Computed values

zincblende gallium(III) arsenide (space group F$\bar{4}$3m), silicon on the arsenic site complexed with silicon on the arsenic site, lowest-energy structure taken separately for each charge; HSE06 hybrid DFT (remark: the pair may not be bound); lowest diagonal component of the elastic dipole tensor in its principal axes, for charge state -2 and a Fermi level at the valence band edge (positive if it swells the crystal) -0.3 eV; elastic dipole tensor, middle principal component, q = -2, E$_{F}$ at VBM, positive if the defect expands the lattice -0.1 eV; largest elastic dipole eigenvalue at charge -2, Fermi energy at the valence-band maximum (positive if the lattice expands) -0.1 eV
diamond cubic Si (space group Fd-3m), Au on Si's site next to Se on Si's site, in its lowest form at each charge; DD-r²SCAN; minimum principal component of the elastic dipole tensor for q = 0 (positive = expansive) -0.3 eV; intermediate eigenvalue of the elastic dipole tensor in charge state 0 (positive for lattice expansion) 7.2 eV; highest principal component of the elastic dipole tensor, P$_{max}$ (charge state 0, positive for expansion of the host) 8.5 eV
wurtzite GaN (space group P63mc), Be on Ga's site next to a vacancy of Ga, in its lowest form at each charge; HSE06 hybrid DFT (remark: not checked against measurements); lowest diagonal component of the elastic dipole tensor in its principal axes, for charge state -2 and a Fermi level at the valence band edge (positive if it swells the crystal) -7.1 eV; elastic dipole tensor, middle principal component, q = -2, E$_{F}$ at VBM, positive if the defect expands the lattice -3.9 eV; largest elastic dipole eigenvalue at charge -2, Fermi energy at the valence-band maximum (positive if the lattice expands) -0.6 eV
HZO (HfZrO$_{4}$) (space group Pc), carbon on the oxygen site complexed with carbon on the oxygen site, chemically ordered alloy, most stable configuration at every charge state; HSE06 hybrid DFT (remark: not checked against measurements); minimum principal component of the elastic dipole tensor for q = 0 (positive = expansive) -4.4 eV; intermediate eigenvalue of the elastic dipole tensor in charge state 0 (positive for lattice expansion) 12.0 eV; highest principal component of the elastic dipole tensor, P$_{max}$ (charge state 0, positive for expansion of the host) 22.9 eV
MgO (space group Fm-3m), Ga on Mg's site next to a vacancy of O, in its lowest form at each charge; HSE06 hybrid DFT (remark: the supercell may bias an open shell's anisotropy; not checked against measurements); minimum principal component of the elastic dipole tensor for q = 0 (positive = expansive) 5.1 eV; intermediate eigenvalue of the elastic dipole tensor in charge state 0 (positive for lattice expansion) 8.6 eV; highest principal component of the elastic dipole tensor, P$_{max}$ (charge state 0, positive for expansion of the host) 8.6 eV
baddeleyite-type hafnia, fluorine on the oxygen site complexed with lutetium on the hafnium site, lowest-energy structure taken separately for each charge; HSEsol (remark: not checked against measurements); minimum principal component of the elastic dipole tensor for q = 0 (positive = expansive) 3.4 eV; intermediate eigenvalue of the elastic dipole tensor in charge state 0 (positive for lattice expansion) 6.1 eV; highest principal component of the elastic dipole tensor, P$_{max}$ (charge state 0, positive for expansion of the host) 9.4 eV
alpha-aluminum oxide (space group R$\bar{3}$c), carbon on the oxygen site complexed with zinc on the aluminum site, lowest-energy structure taken separately for each charge; HSE06 hybrid DFT (remark: not checked against measurements); lowest diagonal component of the elastic dipole tensor in its principal axes, for charge state +1 and a Fermi level at the valence band edge (positive if it swells the crystal) 5.4 eV; elastic dipole tensor, middle principal component, q = +1, E$_{F}$ at VBM, positive if the defect expands the lattice 14.3 eV; largest elastic dipole eigenvalue at charge +1, Fermi energy at the valence-band maximum (positive if the lattice expands) 23.8 eV
4H-silicon carbide, boron on the silicon site complexed with magnesium on the silicon site, lowest-energy structure taken separately for each charge; r2SCAN meta-GGA (remark: the spin is unsure; not checked against measurements); lowest diagonal component of the elastic dipole tensor in its principal axes, for charge state -1 and a Fermi level at the valence band edge (positive if it swells the crystal) -3.6 eV; elastic dipole tensor, middle principal component, q = -1, E$_{F}$ at VBM, positive if the defect expands the lattice 0.3 eV; largest elastic dipole eigenvalue at charge -1, Fermi energy at the valence-band maximum (positive if the lattice expands) 7.1 eV
zincblende gallium(III) phosphide, antimony in an interstitial position, ground-state configuration along the migration path; HSE06 hybrid DFT (remark: a rival form or path lies close; not checked against measurements); lowest diagonal component of the elastic dipole tensor in its principal axes, for charge state +1 and a Fermi level at the valence band edge (positive if it swells the crystal) 11.7 eV; elastic dipole tensor, middle principal component, q = +1, E$_{F}$ at VBM, positive if the defect expands the lattice 18.3 eV; largest elastic dipole eigenvalue at charge +1, Fermi energy at the valence-band maximum (positive if the lattice expands) 29.7 eV
α-quartz GeO2 (space group P3121), Al on Ge's site next to N on O's site, in its lowest form at each charge; DD-r²SCAN (remark: the pair may not be bound; the supercell may bias an open shell's anisotropy; not checked against measurements); lowest diagonal component of the elastic dipole tensor in its principal axes, for charge state -1 and a Fermi level at the valence band edge (positive if it swells the crystal) 0.0 eV; elastic dipole tensor, middle principal component, q = -1, E$_{F}$ at VBM, positive if the defect expands the lattice 0.2 eV; largest elastic dipole eigenvalue at charge -1, Fermi energy at the valence-band maximum (positive if the lattice expands) 2.9 eV
wurtzite aluminum nitride (space group P6$_{3}$mc), scandium on the aluminum site complexed with an aluminum-site vacancy, lowest-energy structure taken separately for each charge; HSE06 hybrid DFT (remark: not checked against measurements); lowest diagonal component of the elastic dipole tensor in its principal axes, for charge state -2 and a Fermi level at the valence band edge (positive if it swells the crystal) -5.8 eV; elastic dipole tensor, middle principal component, q = -2, E$_{F}$ at VBM, positive if the defect expands the lattice 26.7 eV; largest elastic dipole eigenvalue at charge -2, Fermi energy at the valence-band maximum (positive if the lattice expands) 28.3 eV
cubic yttria, bismuth on the yttrium site, lowest-energy structure taken separately for each charge; DD-r²SCAN (remark: not checked against measurements); lowest diagonal component of the elastic dipole tensor in its principal axes, for charge state +2 and a Fermi level at the valence band edge (positive if it swells the crystal) -4.2 eV; elastic dipole tensor, middle principal component, q = +2, E$_{F}$ at VBM, positive if the defect expands the lattice -4.2 eV; largest elastic dipole eigenvalue at charge +2, Fermi energy at the valence-band maximum (positive if the lattice expands) -1.8 eV